First-principles data

orthorhombic MgPdZn (#38) was studied in DFT (r2SCAN), where its density of states within about 0.2 eV of the Fermi energy equals 0.246 states/eV per atom, its orientationally averaged unscreened plasma frequency equals 6.143 eV and its orientationally averaged ρλ figure of merit equals 12.85 10⁻¹⁶ Ω m².
Within DFT (r2SCAN), tetragonal WNbMoAl (#99) (at the lattice parameters of TiNbMoAl) is found to have a density of states within about 0.2 eV of the Fermi energy of 0.859 states/eV per atom, an avg. Fermi velocity vF of 2.831 10⁵ m/s, an orientationally averaged unscreened plasma frequency of 3.914 eV, an in-plane Drude plasma frequency of 3.976 eV, an orientationally averaged ρλ figure of merit of 11.53 10⁻¹⁶ Ω m² and a bulk resistivity × MFP, basal plane of 11.38 10⁻¹⁶ Ω m².
Within DFT (r2SCAN), Mo3Ni2 (C2/m) (on the lattice of Fe3Ni2) is found to have a density of states within about 0.2 eV of the Fermi energy of 0.410 states/eV per atom.
trigonal CoBi2O6 (#162) (uniaxial strain ε = +2.4% along [0001]) was studied in LDA+U, where its density of states within about 0.2 eV of the Fermi energy equals 0.186 states/eV per atom, its degree of spin polarisation around EF equals -94.23 % and its maximum spin magnetic moment on a single atom equals 2.668 μB.
Within DFT (r2SCAN), WPt2Al (P4/mmm) is found to have a density of states within about 0.2 eV of the Fermi energy of 0.646 states/eV per atom, an avg. Fermi velocity vF of 4.483 10⁵ m/s, a G_VRH of 100.4 GPa, a Young's modulus E in the Hill approximation of 266.8 GPa, a c11 of 485.6 GPa and a c12 of 92.34 GPa.
Within DFT (PBEsol), cubic YZrPtPd (#216) is found to have a density of states within about 0.2 eV of the Fermi energy of 0.799 states/eV per atom and an avg. Fermi velocity vF of 4.426 10⁵ m/s.
Within r2SCAN+rVV10, tetragonal Co2PdPt5 (#139) (uniaxial strain ε = +2.4% along [001]) is found to have a density of states within about 0.2 eV of the Fermi energy of 0.776 states/eV per atom, a degree of spin polarisation around EF of -20.96 %, a maximum spin magnetic moment on a single atom of 2.272 μB and a uniaxial stress (+ tensile, − compressive) of 4.854 GPa.
Within hybrid DFT (HSE06), rhombohedral Ca2Rh3Ni (#166) (uniaxial strain ε = +2% along [1-100]) is found to have a density of states within about 0.2 eV of the Fermi energy of 0.571 states/eV per atom, a strain energy of 2.904 meV per atom and a uniaxial stress (+ tensile, − compressive) of 2.769 GPa.
trigonal CaMoAsO6 (#149) (at the lattice parameters of BaMoAsO6) was studied in vdW-DF2, where its density of states within about 0.2 eV of the Fermi energy equals 0.442 states/eV per atom.
Within HISS, trigonal TaNb2Ru2N5 (#156) is found to have a density of states within about 0.2 eV of the Fermi energy of 0.600 states/eV per atom.
2H-niobium diselenide (#194) (+4.5% [1-100]/[0001] shear strain) was studied in rVV10, where its density of states within about 0.2 eV of the Fermi energy equals 1.008 states/eV per atom, its strain energy equals 0.617 meV per atom and its τ_shear equals 0.155 GPa.
hexagonal Zr4InO2Se (#187) was studied in DFT (PBEsol), where its density of states within about 0.2 eV of the Fermi energy equals 0.619 states/eV per atom, its G_VRH equals 55.53 GPa, its Young's modulus E in the Hill approximation equals 146.8 GPa, its c11 equals 185.7 GPa, its c12 equals 88.11 GPa and its c13 equals 122.2 GPa.
Within DFT (PBEsol), cubic TiRhCoZn (#216) (at 20 gigapascals) is found to have a density of states within about 0.2 eV of the Fermi energy of 0.163 states/eV per atom and an avg. Fermi velocity vF of 4.157 10⁵ m/s.
Within DFT (LDA), rhombohedral GeVTe3 (#148) is found to have a density of states within about 0.2 eV of the Fermi energy of 0.841 states/eV per atom, a degree of spin polarisation around EF of 95.28 % and a maximum spin magnetic moment on a single atom of 2.423 μB.
Within r2SCAN+rVV10, PtZrSe3Te (P3m1) is found to have a density of states within about 0.2 eV of the Fermi energy of 0.140 states/eV per atom.
orthorhombic In2GaAsBi2 (#44) was studied in DFT (r2SCAN), where its density of states within about 0.2 eV of the Fermi energy equals 0.063 states/eV per atom.